crystal & space group & case & theory & remark & electron band mass [mₑ] \\
\hline
ordered Ge$_{2.5}$Sn$_{0.5}$N$_4$ & I$\bar{4}$ & - & DFT (PBEsol) & - & 0.18 \\
ZrHf$_2$O$_6$ (zirconium hafnium oxide) & C222 & - & DFT (PBEsol) & - & 0.63 \\
ordered AlP$_{0.25}$As$_{0.75}$ & R3m & - & DFT (PBEsol) & - & 0.32 \\
Zn8S3Se3Te2 & P3m1 & - & r2SCAN+D3(BJ)-ATM & - & 0.16 \\
Rb$_4$RhAuC$_4$ (rubidium rhodium gold carbide) & P$\bar{3}$m1 & - & DFT (PBEsol) & - & 0.30 \\
ordered Si$_{0.1}$Ge$_{0.9}$ & Imm2 & - & r2SCAN meta-GGA & doubtful & 0.13 \\
Al2B3N4P & Imm2 & +1.12% shear strain between [001] and [100] & revTPSS & - & 0.50 \\
Ag$_3$VO$_4$ (silver vanadium oxide) & P$\bar{1}$ & (001) in-plane biaxial strain of +1% & DFT (PBEsol) & doubtful: it relaxed to a cell whose proportions differ from the given one's by over 8% & 1.25 \\
Na$_2$TeO$_4$ & Fddd & - & DFT (PBEsol) & - & 0.51 \\
ordered Ba$_{0.5}$Ca$_{0.5}$ZrO$_3$ & P4/mmm & - & r2SCAN meta-GGA & - & 0.52 \\
YAlTaNbO8 & P2 & -1% uniaxial strain along [010] & DFT (PBEsol) & doubtful & 4.55 \\
ordered Ge$_{0.5}$Sn$_{0.5}$S & P4mm & - & rev-vdW-DF2 & doubtful: the gap is so narrow that the bands may be inverted & 0.26 \\
B$_3$N$_2$P & Cm & under uniaxial strain of -2.4% in the [010] direction & DFT (PBEsol) & - & 0.48 \\
AuScHf$_2$O$_6$ (gold scandium hafnium oxide) & Pmm2 & - & DFT (PBEsol) & - & 0.42 \\
ZnSnO$_2$ (zinc tin oxide) & P4mm & - & r2SCAN+rVV10 & - & 0.52 \\
ScCl3 & - & sheet & DFT (PBE) & - & 4.47 \\